Computed values

We ran r2SCAN meta-GGA on Zn_Ga in IGZO (InGaZnO4) (space group P2/m, no. 10) (ordered cation arrangement, net magnetization 1 μB (q = 0), 0 μB (q = -1)) (remark: from an extrapolated curve; such barriers missed their lab check, and real ones can be far lower) and found that its nonradiative electron capture barrier in the Marcus approximation, charge state 0 before capture is 0.86 eV, its classical barrier to hole trapping by the defect in charge state -1, from configuration-coordinate curves is 0.02 eV and its Marcus activation energy for hole capture by the defect in charge state -1 is 0.02 eV.